EAM (force field) predicts that Cu5Al in C2/m has a bulk modulus of 144 GPa. r2SCAN+rVV10 gives a sheet of CrBr2 in C2/m (2 layers) (remark: not the ground state) a cleavage energy of 0.21 J/m2.